DFT results

formula & system & functional & remark & result \\
\hline
Pca2_1 Hf0.5Zr0.5O2 (111) slab in vacuum (5 cation layers) & c is the polar axis, cation planes alternate between Hf and Zr, per 1×2 cell of 91 Å²: 1 × F⁻ addition on the positive surface, 1 × O-to-F exchange on the negative surface & r²SCAN+rVV10 & not checked against measurements & mean bond length of F bound to 2 cations (at the polarization's negative face) 2.18 Å; mean Bader charge of F bound to 2 cations (at the polarization's negative face) -0.79 e; mean bond length of O bound to 2 cations (at the polarization's negative face) 1.99 Å; mean Bader charge of O bound to 2 cations (at the polarization's negative face) -1.26 e; mean bond length of O bound to 3 cations (at the polarization's negative face) 2.15 Å; mean Bader charge of O bound to 3 cations (at the polarization's negative face) -1.33 e \\
a free-standing (001) film of 4 cation layers cut from polar orthorhombic (Pca21) ZrO2 & polar axis c, with 2 × (O replaced by 2 F) on each face per 27 Å² cell, faces named by its polarization as cut & r²SCAN+rVV10 & not checked against measurements; the film left that phase as it relaxed, and what it became depends on the search & mean bond length of F bound to 2 cations (at the polarization's positive face) 2.12 Å; mean Bader charge of F bound to 2 cations (at the polarization's positive face) -0.75 e; mean bond length of O bound to 3 cations (at the polarization's positive face) 2.08 Å; mean Bader charge of O bound to 3 cations (at the polarization's positive face) -1.29 e \\
Pca2_1 HfO2 (001) slab in vacuum (12 cation layers) & P ∥ c, F⁻(ads) on the P+ face and substitutional F_O on the P− face, 1 of each per 26 Å² cell & r²SCAN+rVV10 & not checked against measurements & mean bond length of F bound to 2 cations (at the polarization's positive face) 2.24 Å; mean Bader charge of F bound to 2 cations (at the polarization's positive face) -0.78 e; mean bond length of O bound to 2 cations (at the polarization's positive face) 2.01 Å; mean Bader charge of O bound to 2 cations (at the polarization's positive face) -1.29 e; mean bond length of O bound to 3 cations (at the polarization's positive face) 2.16 Å; mean Bader charge of O bound to 3 cations (at the polarization's positive face) -1.25 e \\